DFT results

Crystal, Space group, System, Functional, Remark, Result
Si, -, "Co interstitial defect (Co(i)), in the lowest form on its migration path", PBEsol, the same calculation in r2SCAN missed its lab check, "V_rel (q = +1, E_F = VBM) 0.2 Å3; relaxation volume in charge state +1 with the Fermi level at the conduction band minimum -2.8 Å3"
a-SiO2 (4.1 OH/nm²), -, "(benzene)(1,3-cyclohexadiene)ruthenium adsorbed on a full inhibitor layer of bis(dimethylamino)dimethylsilane (bound by SiMe2(NMe2)2 + H* → SiC4H12N* + C2H7N; 2.1 per nm²), less one molecule per cell,, 1.45 nm² cell", r2SCAN+rVV10, not checked against measurements; one patch of a glass that a learned potential made; the reference layer relaxed to a lower form; the slab has a lower form, ΔE_ads for the molecularly adsorbed state (negative = stable) -0.79 eV
InGaZnO4, P2/m, "O–Al defect pair (O(i)–Al(Zn)), Ga and Zn ordered in rows, charge 0, spin 1/2, about C1 symmetry, nucleus: Ga with 5 O at 1.82 to 2.18 Å, 1.82 Å from the atom with the most spin", PBEsol on HSE06 geometries, this charge is never the stable one, ⁶⁹Ga quadrupole coupling constant -36.1 MHz; atomic spin population (Voronoi partitioning) -0.003 electrons
fluorine incorporated at one Si lattice site 4.4 Å beneath the Si-terminated (112) surface of MoSi2 (tetragonal), -, -, rev-vdW-DF2, this method missed its lab check on pure metals, "substitution energy of F for Si (F referenced to gas-phase HF minus ½ H2, Si to solid Si) 3.34 eV"
C_Si defect near the polar-face SiO2/4H-SiC interface, -, "1.4 Å into the 4H-SiC from interface 2, the C face, (000-1), of 4H-SiC against SiO2, at a site bonded to 4 C", HSE06, one site in one model; this method missed its lab check, "C-13 Fermi-contact coupling constant of the atom with the highest spin density, charge state +1 102.2 MHz"
fluorine-passivated wurtzite ZnO(10-10) with 11.9 fluorine atoms per nm², -, "reaction Zn* + 2 F* + Hhfac(g) → Zn vacancy + ZnF(hfac)(g) + HF(g) at a top Zn atom (originally bonded to 4 F and 1 O), 1.34 nm² cell", ωB97M-V//r2SCAN+rVV10, "r2SCAN+rVV10 missed its lab check on which materials etch; the surface is metastable, as it has a lower form", overall reaction energy per atom removed 2.14 eV
an isolated pair of neutral Lu and Os atoms, -, "lowest electronic state found, relative to the separate atoms", scalar-relativistic CCSD(T), "not checked against measurements; lacks spin-orbit coupling, which matters here; less sure, as one determinant describes the pair poorly", E_int at R = 1.8 Å 0.721 eV
the aqueous equilibrium [ZrCl3(OH)(H2O)2] ⇌ [ZrCl3(OH)2(H2O)]⁻ + H⁺, -, -, LC-ωPBE-D3(BJ)/SMD//B3LYP-D4 with no outer waters and a literature proton hydration energy, the same calculation in ωB97M-V/SMD missed its lab check; the method's mean absolute error on like measurements is 4.1 log units, pKa (25 °C) 2.2
OH on Se's site in free-standing monolayer 2H-WSe2, -, -, HSE06, "such sites, shapes and spins missed their lab check", total spin magnetization for charge state +1 0.0 Bohr magnetons; total spin magnetization for charge state 0 1 Bohr magnetons; total spin magnetization for charge state -1 0.0 Bohr magnetons
amorphous Ga-Zn oxide (Ga:Zn = 2:1), -, "O atom (bonded to 3 Ga; 3.23 Å from the defect) at interstitial H (charge -1; as H on metal; nearest metals Ga at 1.6 Å, Zn at 1.8 Å, Ga at 2.9 Å, Ga at 3.2 Å and Zn at 3.2 Å)", LAK on r2SCAN geometries, such values missed their lab check; a learned potential made the glass; usually not the lowest form at this charge; includes a lasting rearrangement of the glass, electric quadrupole coupling constant C_Q of the O-17 nucleus 5.45 MHz
hexagonal La2O3, -, "H–vacancy defect pair (H(i)–V(O)), charge -2, spin 3/2, on the O site with 4 La at a mean 2.39 Å, about C3v symmetry, nucleus: H with 4 La at 2.33 to 2.44 Å, part of the defect, 3.63 Å from the atom with the most spin", r2SCAN on HSE06 geometries, the ground state is unsure, isotropic component of the ¹H hyperfine tensor -4.56 MHz; T(¹H) (A∥ = A_iso + 2T) 1.81 MHz; atomic spin population (Voronoi partitioning) 0.306 electrons
gaseous TiF4(py), -, name: tetrafluoro(pyridine)titanium, binary-encounter-Bethe (BEB) theory on Hartree-Fock orbitals with an ωB97M-V threshold, not checked against measurements; Hartree-Fock's electronic state may differ from DFT's, Maxwell-averaged electron ionisation rate coefficient ⟨σv⟩ at T_e = 2 eV 1.5e-16 m³/s; Maxwell-averaged electron ionisation rate coefficient ⟨σv⟩ at T_e = 3 eV 1.5e-15 m³/s; Maxwell-averaged electron ionisation rate coefficient ⟨σv⟩ at T_e = 5 eV 1.2e-14 m³/s; Maxwell-averaged electron ionisation rate coefficient ⟨σv⟩ at T_e = 10 eV 8.2e-14 m³/s
amorphous oxide with a metal composition of In:Ga:Zn = 2:2:1, -, "O atom (bonded to 3 In at 2.06 to 2.18 Å), defect-free, quenched sample 5", HSE06 on r2SCAN geometries, such values missed their lab check; a learned potential made the glass, electric quadrupole coupling constant C_Q of the O-17 nucleus 5.59 MHz
filled Re3B-type V3PN, -, "r2SCAN structure, axes a < c < b", LAK, -, v_F (Fermi-surface average) 3.24 ×10⁵ m/s
Si3N4, -, "recoiling Si atom, β-Si3N4 structure, bonded to 4 N, 182-atom cell at 0 K, kicked along [-0.9 -0.1 1 -0.09], 56° from pointing at a bonded neighbour, on a line that passes 1.3 Å from the N atom 3.0 Å ahead, one trajectory after a recoil of 81 eV", r2SCAN molecular dynamics, -, "t(E_pot,max) 67.3 fs; PKA displacement at the potential energy maximum 6.81 Å; d_min(N–N) reached in the cell 1.67 Å; minimum N–Si distance reached in the cell 1.34 Å; d_min(Si–Si) reached in the cell 1.66 Å"
bare TiN(100), -, "dicarbonyl(methylcyclopentadienyl)(nitrosyl)molybdenum adsorbed on a full inhibitor layer of acetylacetone (enol) (bound by Hacac → C5H7O2* + ½ H2; 3.4 per nm²), less one molecule per cell,, 1.78 nm² cell, gas at 10 Pa", transition-state theory on rev-vdW-DF2//r2SCAN+rVV10, not checked against measurements; it binds more strongly between the inhibitors; with estimated vibrations, "lg θ_eq for molecular adsorption at 250 °C, with no reactions considered -10.5"
ZnTe, -, "H interstitial defect (H(i)), in the lowest form on its migration path", HSE06, a rival form or path lies close; not checked against measurements, "lowest principal value of the elastic dipole tensor for q = +1, E_F = E_VBM (positive = expansive) 5.0 eV; intermediate principal value of the elastic dipole tensor (positive = expansive) for charge state +1, Fermi level at the VBM 5.0 eV; elastic dipole tensor, max. principal value (q = +1, E_F at VBM, > 0 for expansion) 7.1 eV"
Ru, P6_3/mmc, "interstitial O-O pair, 96-site supercell, 3.10 Å apart, sharing no host neighbours, each O beside 4 Ru", PBEsol on rescaled r2SCAN geometries, "not checked against measurements; the interaction reaches far, so further shells and periodic images may matter", "E_bind (> 0 attractive, < 0 repulsive) 0.418 eV"
clean Cu(111) surface, -, "reaction [C5H7O2]* + Ru(dmbd)(CO)3 → [C5H7O2]Ru(dmbd)(CO)2* + CO (Ru(dmbd)(CO)3 = tricarbonyl(2,3-dimethylbutadiene)ruthenium) at a full inhibitor layer of acetylacetone (enol) (bound by Hacac → C5H7O2* + ½ H2; 2.7 per nm²), 1.48 nm² cell", r2SCAN+rVV10, -, TS bond length of the reacting Ru–O pair 2.66 Å; TS bond length of the reacting Ru–C pair 2.75 Å
wurtzite Al0.75Sc0.25N with Y on 8.33% of the cation sites, -, "(0001) film at -1% biaxial strain, one quasi-random Al32Sc12Y4N48 cell, uniform polarization reversal through the layered hexagonal structure", r2SCAN+rVV10, -, "½ΔP on switching, c-axis component 115.1 μC cm⁻²; mean anion–cation relative displacement 1.125 Å; mean effective charge of an anion over its switching displacement -2.97 e"
HfPtSi, Pnma, "r2SCAN structure, axes b < a < c", PBEsol, -, "ballistic-limit conductance per cross-sectional area, current crossing the (111) plane 0.0588 ×10¹⁵ S/m²"
the gas-phase reaction GaEtCl2 → GaHCl2 + C2H4, -, -, CCSD(T)//PBE0-D3(BJ), not checked against measurements, reaction enthalpy at 298 K 124.3 kJ/mol
Ir(111) (one adatom), -, "reaction Ir(HCOO)* + HCOOH(g) → Ir(HCOO)2* + 0.5 H2(g) at the added Ir atom (originally bonded to 3 Ir), 1.59 nm² cell", rev-vdW-DF2//r2SCAN+rVV10, not checked against measurements, ΔE of ligand uptake -0.97 eV
chlorine adatom on the clean In0.5Ga0.5As (110) surface, -, coverage 0.69 per nm², r2SCAN+rVV10, the alloy is an ordered stand-in, surface preparation energy (distortion to the adsorption geometry) 0.88 eV; adsorbate-surface interaction energy E_int at the adsorbed geometry -3.57 eV; non-local dispersion part of the adsorption energy -0.10 eV; ΔZPVE upon adsorption 0.03 eV; highest-frequency harmonic mode of the adsorbate 320 1/cm
rutile SnO2, -, "Sn-site Si (Si(Sn)), neutral", HSE06, -, Si–O distance to the 4 nearest O neighbors 1.85 Å; spring constant along the Si–O axis for each of the 4 nearest O atoms 1.5 eV/Å²; interatomic distance r between Si and its 5th–6th closest O atoms 1.88 Å; k_stretch(Si–O) for the 5th–6th nearest O -0.5 eV/Å²
the reaction CH3N(CH3)CH2CHN(CH3)CH3* → CH3N(CH3)CH2CHN(CH2)CH3* + H* on Si-terminated NiSi2(111), -, -, rev-vdW-DF2, this method missed its lab check, "intrinsic activation energy of the surface step, from the adsorbed reactant 1.05 eV"
short-circuited Rh(111)/Pca2_1-HfO2(001)/Rh(111) heterostructure, -, "8 cation planes thick, fcc Rh strained to fit the film, abrupt single-domain model, polarization counted from cubic fluorite", PBEsol on r2SCAN+rVV10 geometries, not checked against measurements; the electrode is strained by up to 5.8%, out-of-plane electric field E_z inside the film (negative if antiparallel to P) 2.1 MV/cm
elementary step CH2C(C)O* + O* → CHC(C)O* + OH* on Mo(321), -, -, r2SCAN+rVV10//rev-vdW-DF2, the same calculation in rev-vdW-DF2 missed its lab check, barrier height from the separately adsorbed reactants 1.33 eV
the gas-phase ligand exchange SiCl(CH3)3 + SiH2Cl2 → SiCl2(CH3)2 + SiH2ClCH3, -, -, transition-state theory with Eckart tunneling on r2SCAN-D4//ωB97X-D3(BJ), not checked against measurements, log10(k_∞/cm³ molecule⁻¹ s⁻¹) at 100 °C -48.1; log10(k_∞/cm³ molecule⁻¹ s⁻¹) at 200 °C -41.3; log10(k_∞/cm³ molecule⁻¹ s⁻¹) at 300 °C -36.8; log10(k_∞/cm³ molecule⁻¹ s⁻¹) at 400 °C -33.6
La3Ga4Cl, I4/mcm, r2SCAN structure, HSE06, -, "(ρ₀λ)_a, constant mean free path 41.9 ×10⁻¹⁶ Ω m²; ρ₀λ product along c (constant mean free path approximation) 27.9 ×10⁻¹⁶ Ω m²; ρλ (constant λ, from direction-averaged σ) 35.9 ×10⁻¹⁶ Ω m²"
[Cu(C3H6NO3)(H2O)2] dissolved in water, -, "distorted seesaw, singlet, ligand bound by 1 alcohol OH and 1 amine N, protonated at coordinated alcohol O; ligand, in any protonation state: L-serinate", B3LYP-D4/C-PCM with no outer waters, a structure keeps a stray imaginary mode, internuclear distance between the most positively charged H and the O bonded to it 0.971 Å; vibrational zero-point energy 397.7 kJ/mol; Cu coordination number 4
Cr(CO)6 on clean Ge(100)-p(2×2) with buckled dimers, -, "coverage 0.78 per nm², intact", r2SCAN+rVV10, -, surface preparation energy (distortion to the adsorption geometry) 0.01 eV; deformation energy of the adsorbate 0.01 eV; adsorbate-surface interaction energy E_int at the adsorbed geometry -0.50 eV; non-local dispersion part of the adsorption energy -0.37 eV